Simulation summary

compound	space group	method	mean Bader charge (Mg) [e]	mean Bader charge (Mn) [e]	mean Bader charge (Al) [e]	mean Bader charge (S) [e]
AlMgMnS4	No. 74	r²SCAN	1.67	1.37	2.37	-1.35